two-dimensional SnSe monolayer with the SnS-type lattice, at -2% strain along the zigzag axis with the other axis held, in a form with the cell's two metals shifted opposite ways, on the polar form's lattice | r2SCAN (remark: not checked against measurements) | energy relative to the polar form: 87.08 meV per 4-atom cell
an SnS-type monolayer of GeS, at +4% strain along the zigzag axis with the other axis held, in a form with no polar shift, on the polar form's lattice | HSE06 on r²SCAN+rVV10 geometries (remark: not checked against measurements) | energy relative to the polar form: 765.89 meV per 4-atom cell